First-principles data

crystal & space group & system & theory & magnetic moment [Bohr magnetons per atom] \\
\hline
CoPt$_{2}$Ni & P4/mmm, No. 123 & - & OFR2 & 0.8 \\
Sr$_{2}$CoO$_{2}$Cl$_{2}$ & I4/mmm, No. 139 & - & optB88-vdW & 0.3 \\
Zn$_{3}$GaFeO$_{6}$ & R3m, No. 160 & at the lattice parameters of Zn$_{3}$InFeO$_{6}$ & EV93 & 0.3 \\
MnRh$_{2}$SeO$_{8}$ & P2/m, No. 10 & - & OFR2 & 0.2 \\